DFT results

* monoclinic Ba2GeF8 [C2/m]: r²SCAN mean distance from the Ba site to its 8 nearest neighbours 2.684 Å